Calculated properties

PBEsol ΔSCF on r2SCAN+rVV10 geometries predicts that a Cl atom (bonded to Mo) of intact adsorbed MoO2Cl2 on hydroxylated monoclinic HfO2(001) surface (7.6 bridging OH/nm²) (surface coverage 0.95 nm⁻²) (remark: its lab check passed, but had no case like this) has a Cl 2p3/2 core ionization energy (relative to the vacuum level of the surface with no adsorbate, calibrated using one experimental peak) of 204.27 eV.
TASK predicts that substitutional C on an O site with added H near the amorphous Al2O3/amorphous In3GaZn2O8 interface (z = 0.3 Å into amorphous Al2O3, with z = 0 at interface 1) (remark: one site in one model; a metastable level in HSE06; the same calculation in HSE06 missed its lab check) has an E(0/-1) − EV, with EV of amorphous In3GaZn2O8 of 1.01 eV.
rev-vdW-DF2 predicts that NiCl(ads) on (Al,Ni)-terminated NiAl(110) with C2H5(ads) already present at 5.3 nm⁻² (slab cell with a surface area of 0.94 nm²) (remark: this method missed its lab check on clean surfaces; an adsorbed state may be short-lived; the layer has a lower arrangement that the search missed) has a ΔEf (vs. Ni(s), HCl(g), H2(g)) of -0.90 eV and an adsorption energy relative to that on the clean surface (positive = destabilized) of -0.42 eV.
transition-state theory on r2SCAN+rVV10 predicts that the reaction Si-N + HBr → Si-Br + H-N of one molecule with one Si-N bond in SiBCN (amorphous, 8 at% H, model formula Si28B24N54C8H10) (one typical 1.67 Å Si–N bond, bonded neighbours: 3 N and 1 C for the target Si, 3 Si for the outgoing N, whose back-bonds lie at 124° and 140° to the bond) (remark: not checked against measurements; the glass is a bond-switching model; other bonds change too; this glass's gap and easiest reactions may be those of defects; the attacked bond doesn't fully break; no tunnelling or back reaction) has a lg k at 400 °C (rate constant k in s⁻¹, reactant molecule already beside the bond) of 12.0, a common logarithm of the rate per bond in s⁻¹ at sorption equilibrium with 1 bar of gas at 400 °C of -46.8, a lg k at 900 °C (rate constant k in s⁻¹, reactant molecule already beside the bond) of 12.5 and a common logarithm of the rate per bond in s⁻¹ at sorption equilibrium with 1 bar of gas at 900 °C of -24.8.
DD-PBE0 on HSE06 geometries gives Ti on Si's site next to interstitial O in 4H-SiC (space group P63mc) (4H polytype, charge -1, spin 1/2, on the quasi-cubic site of Si, about Cs symmetry, nucleus: Si with 4 C at 1.84 to 1.91 Å, 2.97 Å from the atom with the most spin, mean of 2 alike) (remark: this charge is never the stable one; sensitive to the k-mesh) a Voronoi atomic spin population ρ of 0.056 electrons.
G0W0@ωB97X-D3(BJ)//ωB97X-D3(BJ) predicts that gaseous Ga(OiPr)2 (name: diisopropoxogallium) (remark: not checked against measurements) has a binding energy of occupied level 1, counted from the highest, with levels of like energy grouped of 8.0 eV, a binding energy of occupied level 2, counted from the highest, with levels of like energy grouped of 9.8 eV, a binding energy of occupied level 3, counted from the highest, with levels of like energy grouped of 10.1 eV, a binding energy of occupied level 4, counted from the highest, with levels of like energy grouped of 10.4 eV, a binding energy of occupied level 5, counted from the highest, with levels of like energy grouped of 10.8 eV and a binding energy of occupied level 6, counted from the highest, with levels of like energy grouped of 11.6 eV.
rev-vdW-DF2 gives the band of the C-C stretch of CH3 bonded to C (mixed with the rock of CH2 bonded to C and Ru; the higher in wavenumber of 2 such; one mode per cell) at the reacting site after the step Ru(dmbd)(CO)3 → Ru(dmbd)(CO)2* + CO* (dmbd = 2,3-dimethylbutadiene) on bare molybdenum (110) substrate (1.1 nm² per periodic cell) (remark: such values missed their lab check in r2SCAN+rVV10; the product may have lower forms) an ω_harm of 892 cm⁻¹.
HSE06 predicts that Os on Al's site in α-Al2O3 (space group R-3c) (charge +2, spin 3/2, about C3 symmetry, nucleus: Al with 6 O at 1.84 to 1.98 Å, 3.52 Å from the atom with the most spin, mean of 3 alike) (remark: the sign means little, as η is near 1) has an e²qQ/h of ²⁷Al of 2.52 MHz and an electric field gradient asymmetry parameter of 0.97.
r2SCAN gives an O atom (bonded to 3 In and 1 Zn; 3.41 Å from the defect) at an O vacancy holding two H (charge +2; as one H on metal and a hydroxyl; the missing O was bonded to 4 In; nearest metals In at 1.9 Å, In at 2.0 Å, In at 2.4 Å, In at 2.6 Å and In at 3.3 Å) in amorphous In-Zn oxide (In:Zn = 2:1) (remark: such values missed their lab check; a learned potential made the glass; includes a lasting rearrangement of the glass) a C_Q (e²qQ/h) of ¹⁷O of 1.28 MHz and a quadrupolar asymmetry parameter ηQ of 0.29.
r2SCAN predicts that In diffusion in bulk Ir (remark: this method missed its lab check) has a migration energy of the In–vacancy pair on Ir sites of 2.62 eV.
rev-vdW-DF2//r2SCAN+rVV10 predicts that the etch step (*O)2SiF2 + ClF3(g) → (*O)SiF3 + *OClF2 (ClF3 breaking the Si-O back bond) on a-SiO2 with 4.1 F atoms/nm² (fourfold-coordinated Si, initially 1.56/1.58 Å from its F neighbors and 1.60/1.61 Å from its O neighbors, 1.61 Å bond dissociates, 1.45 nm² simulation cell) (remark: not checked against measurements; one patch of a glass that a learned potential made; one site of one small amorphous model; the surface is metastable, as it has a lower form) has a pre-reaction adsorption energy (negative = favorable) of -0.43 eV and an energy of reaction (infinitely separated reactants to product) of -0.18 eV.
r2SCAN on HSE06 geometries gives S on Si's site next to Sb on Si's site in diamond cubic Si (space group Fd-3m) (charge 0, spin 1/2, about C3v symmetry, nucleus: S with 3 Si at 2.31 Å, part of the defect, 2.31 Å from the atom with the most spin) (remark: the cell is far too small for this state; the isotropic part lacks core polarization) an isotropic ³³S hyperfine constant of 130 MHz and a ³³S anisotropic hf interaction constant b (A_parallel = a_iso + 2b) of 2.82 MHz.
r2SCAN ΔSCF predicts that the Zn–Ge complex (Zn_In–Ge_In) in bixbyite diindium trioxide (charge 0, on the In site with 6 O at 2.18 Å and the In site with 6 O at 2.13 to 2.23 Å, atom: O with 1 Ge at 1.88 Å and 2 In at 2.15 to 2.21 Å, 1.9 Å from the defect) (remark: such values missed their lab check) has an O 1s core-level shift relative to the perfect crystal of -0.15 eV, an initial-state contribution to the O 1s core-level shift relative to the perfect crystal of -0.22 eV and a final-state term of the O 1s CLS (referenced to the defect-free bulk) of 0.07 eV.
r2SCAN predicts that an Al vacancy near the interface of SiO2 on the polar faces of Al0.25Ga0.75N (0.6 Å into the Al0.25Ga0.75N from interface 1, the metal face, (0001), of Al0.25Ga0.75N against SiO2, at a site bonded to 3 N + 1 O) (remark: one site in one model; the same calculation in HSE06 missed its lab check) has a thermodynamic charge transition level ε(-1/-2) referenced to the Al0.25Ga0.75N valence band maximum of 1.52 eV and a thermodynamic charge transition level ε(-2/-3) referenced to the Al0.25Ga0.75N valence band maximum of 2.29 eV.
rev-vdW-DF2 gives the surface reaction SiH3CH3_ads → SiH2CH3_ads + H_ads on tetragonal MoSi2(110) terminated by both Mo and Si atoms (remark: this method missed its lab check; an earlier saddle may be higher; the top lies below the separated reactants or products) a forward activation barrier from the adsorbed reactant of 0.01 eV and a transition-state level on the energy profile, with the gas-phase reactant as zero of -1.35 eV.
transition-state theory with Eckart tunneling on r2SCAN-D4//ωB97X-D3(BJ) (ωB97X-V for some structures) predicts that the gas-phase ligand exchange WH2(O)Cl2 + SiH4 → WH3(O)Cl + SiH3Cl (remark: not checked against measurements) has a log₁₀ of the second-order rate constant (cm³ molecule⁻¹ s⁻¹) in the infinite-pressure limit at 100 °C of -24.2, a log₁₀ of the second-order rate constant (cm³ molecule⁻¹ s⁻¹) in the infinite-pressure limit at 200 °C of -21.9, a log₁₀ of the second-order rate constant (cm³ molecule⁻¹ s⁻¹) in the infinite-pressure limit at 300 °C of -20.4 and a log₁₀ of the second-order rate constant (cm³ molecule⁻¹ s⁻¹) in the infinite-pressure limit at 400 °C of -19.4.
LDA predicts that monoclinic (P21/c) HfO2 with Gd on 12.5% of the cation sites and F on 6.25% of the anion sites (stress-free, one quasi-random Hf28Gd4O60F4 cell) has an εr^S (static, mean) of 16.8, a smallest principal component of the clamped static dielectric tensor of 14.2, an ε2^S (static, ε1^S ≤ ε2^S ≤ ε3^S, principal values) of 17.6 and a maximum principal static dielectric constant, strain-clamped of 18.6.
r2SCAN+rVV10 gives a surface Ga atom (bonded to 3 As, and to 2 O of the adsorbate; 2.1 Å below the adsorbate-free surface's top heavy atom) beside reacted O3 (split into O2 (on As and Ga) and O (on As and Ga)) on clean In0.5Ga0.5As(110) (surface coverage 0.69 nm⁻²) (remark: the alloy is an ordered stand-in; other products may be lower) a shortest Ga–As bond length of 2.47 Å, a longest Ga–As bond length of 2.58 Å, a shortest surface–adsorbate Ga–O distance of 1.95 Å and a maximum Ga–O bond distance to the adsorbate of 2.11 Å.
transition-state theory with Eckart tunneling on ωB97M-V//ωB97X-D3(BJ) (ωB97X-V for some structures) gives the gas-phase reaction MoOF4 + Si(OCH3)(OSiH3)3 → Mo(OSi(OSiH3)3)(CH3O)F4 (second reactant: a molecular model of a methoxy group; surface modeled: silica) (remark: not checked against measurements) a log₁₀ of the second-order rate constant (cm³ molecule⁻¹ s⁻¹) in the infinite-pressure limit at 100 °C of -25.1, a log₁₀ of the second-order rate constant (cm³ molecule⁻¹ s⁻¹) in the infinite-pressure limit at 200 °C of -23.3, a log₁₀ of the second-order rate constant (cm³ molecule⁻¹ s⁻¹) in the infinite-pressure limit at 300 °C of -22.2 and a log₁₀ of the second-order rate constant (cm³ molecule⁻¹ s⁻¹) in the infinite-pressure limit at 400 °C of -21.3.
r2SCAN ΔSCF on r2SCAN+rVV10 geometries gives a surface Si atom (bonded to 2 Si and 4 Ti, and to Si of the adsorbate; 0.1 Å above the adsorbate-free surface's top heavy atom; one of 2 alike) beside intact adsorbed SiH2 on clean C54 TiSi2(001) surface (surface coverage 0.64 nm⁻²) (remark: its lab check passed, but had no case like this; the thin slab distorts; the surface is metastable, as it has a lower form) a Si 2p3/2 binding energy (referenced to the Fermi level, calibrated to one measured line) of 99.19 eV, a ΔBE(Si 2p3/2) vs. the substrate peak of 0.21 eV, an initial-state component of the Si 2p3/2 binding energy shift with respect to the substrate line of 0.26 eV and a relaxation contribution to the Si 2p3/2 chemical shift with respect to the substrate peak of -0.05 eV.
r2SCAN on HSE06 geometries gives the S–N complex (S_C–N_C) in carbon (C) (space group Fd-3m, no. 227) (charge +2, spin 1/2, about C3v symmetry, nucleus: C with 1 N at 1.49 Å and 3 C at 1.52 to 1.56 Å, 1.49 Å from the atom with the most spin, mean of 3 alike) (remark: in a test radical the isotropic part was over 25% off the all-electron value) an isotropic HFCC for ¹³C of -7.19 MHz and a ¹³C anisotropic hyperfine parameter b (A∥ = a + 2b) of 1.02 MHz.
ωB97M-V//r2SCAN+rVV10 predicts that the reaction Ca* + WCl6(g) → [1 W in Ca's place, with 4 Cl adsorbed]* + CaCl2(g) at a top Ca atom (originally bonded to 5 O) on clean CaO(100) (1.37 nm² slab cell) (remark: not checked against measurements) has a reaction energy for the conversion step of -6.21 eV.
BEEF-vdW on rev-vdW-DF2 geometries gives an ordered monolayer of the carboxylic acid C13H26O2 (R-COOH → RCOO* + H*, R = dodecyl, H* on a surface anion) on bare tetragonal SrTiO3(001), TiO2-ended (remark: this kind of calculation missed its lab check) a packing density with the lower energy per molecule (3.3 vs. 4.95) of 3.30 molecules/nm².
r2SCAN gives TaC (space group Fm-3m) (remark: not checked against measurements) an area-normalized bulk ballistic conductance G_bal/A along [10-1] at 300 K of 1.07 ×10¹⁵ S/m².